First-principles data

Tl4(CO3)Cl2 in Amm2 by GGA-PBEsol => mean atomic volume 22 Å^3/atom
FeCuOF3 in P-1 by r2SCAN+rVV10 => net spin moment 0.0 μB/atom
Pd2BaSi2 in I4/mmm by r²SCAN => calculated band-gap energy 0.0 eV
IrOsLaSi2 in P4/nmm by r²SCAN => crystal density 10.78 g/cc, energy relative to competing phases 1 meV per atom, E_coh 6.64 eV atom⁻¹, density of states at the Fermi energy 0.43 per eV per atom
Be3LiNa2As3 in C2 by r2SCAN+rVV10 => mean atomic volume 18 Å^3/atom
MnBO3 in C2/c by r2SCAN+U => maximum on-site magnetic moment 3.42 Bohr magnetons, saturation magnetization 1.02 T, ferromagnetic stabilization energy relative to the lowest competing magnetic order 8.5 meV per magnetic atom
NaTl2VS4 in I-42m by r²SCAN => crystal density 4.97 g/cc, energy relative to competing phases 15 meV per atom, E_coh 3.61 eV atom⁻¹
TaGaBa2O6 in R-3m by r²SCAN => mean atomic volume 13 Å^3/atom